Q: What does transition-state theory on RPBE//r2SCAN+rVV10 give for the reaction SiH4(g) + H* → SiH3* + H2(g) (exchange with a surface group; the molecule's Si atom gives one of its own H atoms to the leaving group, and takes the surface's) at a surface Si atom on H-covered Si(001)-2×1, strained by +3.0% in its plane (2.51 nm² cell) (remark: not checked against measurements)?
A: The log₁₀ of the rate of crossing the barrier from the gas, per free site, in s⁻¹, at p = 1 Torr and T = 400 °C is -14.2, the log₁₀ of the rate of crossing the barrier from the gas, per free site, in s⁻¹, at p = 1 Torr and T = 600 °C is -9.8, the log₁₀ of the rate of crossing the barrier from the gas, per free site, in s⁻¹, at p = 1 Torr and T = 800 °C is -7.0 and the log₁₀ of the rate of crossing the barrier from the gas, per free site, in s⁻¹, at p = 1 Torr and T = 1000 °C is -5.0.

Task: estimate the transition-state theory on r2SCAN+rVV10 result for the reaction SiHCl3(g) → SiHCl2* + Cl* (dissociative adsorption; the two halves go to facing atoms of two dimer rows) at whichever two nearby dimer atoms give the lowest path (bare Ge and bare Ge) on clean strained-Ge (001) surface (2×1, +1.5% in-plane strain) (2.64 nm² cell) (remark: this method missed its lab check on barriers).
Answer: log₁₀ of the rate of crossing the barrier from the gas, per free site, in s⁻¹, at p = 1 Torr and T = 300 °C 4.0, log₁₀ of the rate of crossing the barrier from the gas, per free site, in s⁻¹, at p = 1 Torr and T = 400 °C 3.5, log₁₀ of the rate of crossing the barrier from the gas, per free site, in s⁻¹, at p = 1 Torr and T = 500 °C 3.2, log10 of the surface reaction rate constant in s⁻¹, starting from the adsorbed state, at 300 °C 11.4, log10 of the surface reaction rate constant in s⁻¹, starting from the adsorbed state, at 400 °C 11.5 and log10 of the surface reaction rate constant in s⁻¹, starting from the adsorbed state, at 500 °C 11.5